Calculated properties

LDA predicts that a neutral Po interstitial in zinc-blende BePo (F-43m) (32-atom cell) (remark: doubtful: the moment doesn't fit the electron count, so bands are partly filled on this k-mesh) has a net spin moment of the cell of 0.960 μB and a largest spin moment on one atom of 0.173 μB.
PBEsol predicts that Pd8TaIn7 (I4mm) (close pair) has a density of states within about 0.4 eV of the Fermi level of 0.445 states/eV per atom.
PBEsol predicts that a neutral C-on-Zn antisite in Nb4AuZnC2 (P-6m2) (32-atom cell, μ_i = μ_i(pure element)) has a defect formation energy of 2.99 eV.
PBEsol predicts that a (1 0 0) slab of Zr2ZnAl (I4/mmm) (thickness t = 6.4 Å) has a work function of 3.72 eV.